Calculated properties

With LDA, we obtain for a neutral Hg-on-Se antisite in CdHgSSe (R3m) (under -3% of biaxial strain in the (0001) plane (on the ordered crystal's own axes), 28-atom cell, from the pure elements) (remark: doubtful: it includes the strain energy of another functional's geometry) a formation energy of 2.46 eV.
With PBE, we obtain for a neutral native Cl interstitial (Clᵢ) in lithium zinc chloride (Li₆ZnCl₈) (Fm3̄m, cubic) (30-atom cell, from the pure elements) (remark: doubtful: it includes the strain energy of another functional's geometry) a formation energy of 2.70 eV.